GaAl2MoTe6 (P1) by r2SCAN+rVV10 → density 5.22 g/cm³, energy above competing phases 46 meV/atom, cohesive energy 3.55 eV/atom
Nb3N4 (I4/mmm) by DFT-r2SCAN → density 7.06 g/cm³, energy above competing phases 63 meV/atom, cohesive energy 6.65 eV/atom, states at Fermi level 0.23 per eV per atom
MnNiAs (P6_3mc) by DFT-r2SCAN → density 7.37 g/cm³, energy above competing phases 61 meV/atom, cohesive energy 3.94 eV/atom, states at Fermi level 0.35 per eV per atom
Zr3BN5 (P2_1/m) by DFT-r2SCAN → density 5.55 g/cm³, energy above competing phases 90 meV/atom, cohesive energy 6.87 eV/atom